First-principles data

GaP, Ru atom occupying a Ga lattice site (Ru_Ga), charge -1, spin 1, about C3v symmetry, nucleus: P with 4 Ga at 2.36 to 2.38 Å, 5.98 Å from the atom with the most spin, mean of 3 alike | HSE06 hybrid DFT (remark: the ground state is unsure; the isotropic part lacks core polarization) | A_iso(³¹P): 12.5 MHz | ³¹P dipolar HFC A_dip (A∥ = A_iso + 2A_dip): 1.05 MHz